{"compound": "YHfPt4Ga2", "space_group": "P-6m2", "method": "LDA", "formation energy [eV/atom]": -1.0}
{"compound": "TaAu", "space_group": "P4/mmm", "method": "PBEsol", "formation energy [eV/atom]": -0.1}
{"compound": "RuCuSn", "space_group": "P4/nmm", "method": "LAK", "remark": "doubtful: it includes the strain energy of another functional's geometry", "formation energy [eV/atom]": 0.2}
{"compound": "RuWO5", "space_group": "I4mm", "method": "PBEsol", "formation energy [eV/atom]": -1.4}